Rb3Sm2ErTe6 in #12 was studied in r²SCAN+rVV10 (remark: 4f levels left out), where its calculated band gap equals 1.6 eV.
Within hybrid DFT (HSE06), ScPdP in #11 is found to have a calculated band gap of 0.0 eV.
Within hybrid DFT (HSE06), Rb2CeAg2S4 in C2/m is found to have a calculated band gap of 1.4 eV.
CsTl2Sb2Cl9 in #164 was studied in r²SCAN+rVV10, where its calculated band gap equals 2.2 eV.